Computed values

Calculations on Fe$_5$O$_8$ [F$\bar{4}$3m, No. 216] with r2SCAN+U yield a volume per atom of 11.3 Å^3/atom.
Calculations on Li2Ni3TeO8 [C2/m] with r2SCAN+U yield a net magnetization of 0.00 μB/atom.
Calculations on CsCuO$_2$ [Cmcm, No. 63] with r2SCAN+U yield a formation energy per atom of -1.22 eV atom⁻¹.
Calculations on CrS [P4/nmm, No. 129] with r2SCANh yield a calculated electronic band gap of 0.89 eV.
Calculations on Ba$_3$O$_5$V [I4/mcm, No. 140] with r2SCAN yield a formation energy per atom of -2.95 eV atom⁻¹.
Calculations on FeRhS$_4$ [P2$_1$/c, No. 14] with r2SCAN yield a net magnetization of 0.14 μB/atom.
Calculations on K2PdF4 [C2/m] with r2SCAN yield a density of 3.60 g/cm³, an energy above the convex hull of competing phases of -30 meV/atom and a cohesive energy per atom of 3.72 eV atom⁻¹.
Calculations on CdCl$_4$K$_2$ [Cmmm, No. 65] with r2SCAN+rVV10 yield a formation energy per atom of -1.91 eV atom⁻¹.
Calculations on F$_6$HgNi [R$\bar{3}$, No. 148] with HSE06 yield a calculated smallest valence-to-conduction band separation at the same k-point of 4.18 eV.
Calculations on IrCuB [Fdd2] with PBE yield a density of 12.38 g/cm³, a cohesive energy per atom of 5.89 eV atom⁻¹ and a DOS at the Fermi level of 0.18 per eV per atom.
With r2SCAN, we obtain for GeO$_6$ReSr$_2$ [Fm$\bar{3}$m, No. 225] a density of 7.42 g/cm³ and a cohesive energy per atom of 5.54 eV atom⁻¹.
With r2SCAN+rVV10, we obtain for Br$_3$Rb [I4/mcm, No. 140] a net magnetization of 0.00 μB/atom.
With r2SCAN, we obtain for Hf$_2$Zr [Pmmm, No. 47] a calculated electronic band gap of 0.00 eV.
Calculations on Li4Mo5F19 [C2/m] with r2SCAN+U yield a modulus of volume elasticity of 49 GPa, a G-modulus of 21 GPa and an E-modulus of 55 GPa.
Calculations on BeCl2 [I-43m] with r2SCAN yield a density of 0.60 g/cm³, an energy above the convex hull of competing phases of 25 meV/atom and a cohesive energy per atom of 3.76 eV atom⁻¹. Measurements on BeCl2 (phase not stated) find a cohesive energy of 3.66 eV per atom (heats of formation). Measurements on BeCl2 (α' (metastable, orthorhombic body-centred, SiS2 type), Ibam) find a density of 1.899 g/cm³.
Calculations on Hf$_3$N$_5$Sc [Cm, No. 8] with an optimally tuned hybrid (PBE-based) yield an optimally tuned α$_{SR}$ of 12.8 % and a spatial spread of the Wannier orbital on which the hybrid functional is tuned of 2.22 Å².
Calculations on F$_4$Fe$_2$MnO$_2$ [P4$_2$/mnm, No. 136] with r2SCAN+U+rVV10 yield a net magnetization of 0.00 μB/atom.
With r2SCAN+rVV10, we obtain for Cl$_4$In$_3$Tl [R3, No. 146] a net magnetization of 0.00 μB/atom.
With r2SCAN+rVV10, we obtain for Cs3AsCl6 [Fm-3m] a net magnetization of 0.00 μB/atom.
With r2SCAN+rVV10, we obtain for GeNa$_2$Se$_3$ [P2$_1$/c, No. 14] a formation energy per atom of -0.89 eV atom⁻¹.
Calculations on CeCo2Ge2 [I4/mmm] with PBE yield a calculated electronic band gap of 0.00 eV.
With r2SCAN, we obtain for Ge$_2$LiMn$_3$Y$_3$ [P$\bar{6}$2m, No. 189] a formation energy per atom of -0.48 eV atom⁻¹.
Calculations on AlGaO$_3$ [R3c, No. 161] with PBE yield a net magnetization of 0.00 μB/atom.
Calculations on Br$_2$Cl$_4$La$_6$Sn$_3$ [P3m1, No. 156] with HSE06 yield a calculated electronic band gap of 0.38 eV.